DFT results

diamond(111), with one H on each top C atom, band of the antisymmetric C-H stretch of CH3 bonded to Si (6 modes per cell) at the reacting site after the step C-H* + SiMe3(NMe2) → C-SiMe3* + HNMe2, 0.9 nm² cell | r²SCAN+rVV10 (remark: not checked against measurements; the product may have lower forms) | IR intensity per cell with the field normal to the surface 31 km/mol
hydroxylated (1-102) surface of α-Al2O3 at OH coverages of 4.1 nm⁻² (terminal) and 4.1 nm⁻² (bridging), band of the O-H stretch of OH bonded to Al (5 modes per cell), 1.2 nm² cell | DFT-PBEsol (remark: not checked against measurements) | IR intensity per cell with the field normal to the surface 80 km/mol